DFT results

[optB88-vdW//rev-vdW-DF2] Al(EtCp)(CH3)2 adsorbed on Al/Co-terminated CoAl(110) (remark: the same calculation in rev-vdW-DF2 missed its lab check on binding energies; some starts fell apart, so it may be short-lived): harmonic ΔG_ads at 200 °C, 10 Pa = -0.77 eV, harmonic ΔG_ads at 300 °C, 10 Pa = -0.42 eV, harmonic ΔG_ads at 400 °C, 10 Pa = -0.07 eV